DFT results

When RbCeCr$_2$O$_8$ in #12 is calculated with r²SCAN+U, the net moment is 0.08 μB/atom. We ran r2SCAN on ZrS in #109 and found that its mean electron mass is 0.38 m_e. We ran r2SCAN on TaFeRhZn in #216 and found that its plasma frequency is 2.11 eV, its rms Fermi velocity is 2.04 ×10⁵ m/s and its resistivity times mean free path is 25.9 ×10⁻¹⁶ Ω m². When Mo$_2$O$_4$(PO$_4$) in #19 is calculated with r²SCAN+U, the volume is 13.7 Å³/atom.